First-principles data

Crystal & Space group & System & Theory & Result \\
\hline
BaCu2P2 & Cmme & As substituting for P (4-fold site), 1 in 12 & HSE06 hybrid DFT & substitutional energy -0.2 eV \\
ordered Sn$_{0.5}$Si$_{0.25}$Ge$_{0.25}$O$_2$ & C2 & neutral Ge antisite on the Sn site, 24-atom simulation cell & r2SCAN meta-GGA & mean radial displacement of the defect's first coordination shell (positive outward) -0.197 Å; largest host-atom relaxation distance 0.219 Å \\